According to r²SCAN+rVV10, Y2SbS (R-3m) has a minimum yttrium–sulfur bond distance d_min of 2.84 angstrom and a minimum yttrium–antimony bond distance d_min of 3.02 angstrom.
According to r²SCAN, monoclinic LaCeY2N4 (P2/m) has a minimum yttrium–nitrogen bond distance d_min of 2.46 angstrom, a minimum cerium–nitrogen bond distance d_min of 2.52 angstrom and a minimum lanthanum–nitrogen bond distance d_min of 2.58 angstrom.
At the r²SCAN level, orthorhombic ZrTi2Co2 (Cmc21) shows a minimum titanium–cobalt bond distance d_min of 2.32 angstrom and a minimum zirconium–cobalt bond distance d_min of 2.67 angstrom.
According to r²SCAN, rhombohedral Li2SrCu2Sb2 (R-3m) has a minimum copper–antimony bond distance d_min of 2.58 angstrom, a minimum lithium–copper bond distance d_min of 2.83 angstrom and a minimum strontium–antimony bond distance d_min of 3.41 angstrom.
At the r²SCAN+U+rVV10 level, trigonal Mn3Br7Cl (P3m1) shows a minimum manganese–chlorine bond distance d_min of 2.56 angstrom and a minimum manganese–bromine bond distance d_min of 2.57 angstrom.
According to r²SCAN+rVV10, triclinic C17H11N5O2 (P-1) has a minimum carbon–hydrogen bond distance d_min of 1.08 angstrom, a minimum oxygen–nitrogen bond distance d_min of 1.23 angstrom, a minimum carbon–nitrogen bond distance d_min of 1.30 angstrom, a shortest C–C bond length of 1.35 angstrom and a shortest N–N bond length of 1.36 angstrom.
According to r²SCAN, EuZn2Sn2 (P4/nmm) has a minimum zinc–tin bond distance d_min of 2.58 angstrom and a minimum europium–tin bond distance d_min of 3.49 angstrom.
At the r²SCAN level, rhombohedral CaCu4Sb2 (R-3m) shows a shortest Cu–Cu bond length of 2.57 angstrom, a minimum copper–antimony bond distance d_min of 2.60 angstrom and a minimum calcium–antimony bond distance d_min of 3.17 angstrom.
According to r²SCAN+U, hexagonal Ba2NiRuO6 (P63/mmc) has a minimum ruthenium–oxygen bond distance d_min of 1.89 angstrom, a minimum nickel–oxygen bond distance d_min of 1.98 angstrom and a minimum barium–oxygen bond distance d_min of 2.79 angstrom.
At the r²SCAN+U+rVV10 level, monoclinic CsLiCoBr4 (P21/m) shows a minimum cobalt–bromine bond distance d_min of 2.38 angstrom, a minimum lithium–bromine bond distance d_min of 2.49 angstrom and a minimum cesium–bromine bond distance d_min of 3.50 angstrom.
According to r²SCAN, tetragonal CeMgPa2O8 (I-4m2) has a minimum protactinium–oxygen bond distance d_min of 2.28 angstrom, a minimum magnesium–oxygen bond distance d_min of 2.32 angstrom and a minimum cerium–oxygen bond distance d_min of 2.33 angstrom.
At the r²SCAN+rVV10 level, K5PtO2Te (P4/mmm) shows a minimum platinum–oxygen bond distance d_min of 1.93 angstrom, a minimum potassium–oxygen bond distance d_min of 2.60 angstrom and a minimum potassium–tellurium bond distance d_min of 3.62 angstrom.
According to r²SCAN, tetragonal VNiPd6 (P4/mmm) has a shortest Pd–Pd bond length of 2.70 angstrom, a minimum vanadium–palladium bond distance d_min of 2.71 angstrom and a minimum nickel–palladium bond distance d_min of 2.73 angstrom.
At the r²SCAN+rVV10 level, monoclinic Rb3La2SmS6 (C2/m) shows a minimum samarium–sulfur bond distance d_min of 2.84 angstrom, a minimum lanthanum–sulfur bond distance d_min of 2.91 angstrom and a minimum rubidium–sulfur bond distance d_min of 3.33 angstrom.
At the r²SCAN level, MnNi12Sb3 (P4/mmm) shows a minimum manganese–nickel bond distance d_min of 2.51 angstrom, a shortest Ni–Ni bond length of 2.51 angstrom and a minimum nickel–antimony bond distance d_min of 2.59 angstrom.
According to r²SCAN+rVV10, trigonal Rb2LiRhCl6 (P-3m1) has a minimum rhodium–chlorine bond distance d_min of 2.36 angstrom, a minimum lithium–chlorine bond distance d_min of 2.49 angstrom and a minimum rubidium–chlorine bond distance d_min of 3.45 angstrom.